{"compound": "orthorhombic BiInSn2Se5", "space_group": "Cmc21", "method": "r2SCAN+rVV10", "volume [Å³/atom]": 27.9}
{"compound": "cubic Fr2TlCuF6", "space_group": "Fm-3m", "method": "r2SCAN", "volume [Å³/atom]": 19.1}
{"compound": "RbLi2H3", "space_group": "I4/mmm", "method": "r2SCAN", "volume [Å³/atom]": 13.2}
{"compound": "triclinic CuAg9Au2", "space_group": "P-1", "method": "r2SCAN", "volume [Å³/atom]": 16.9}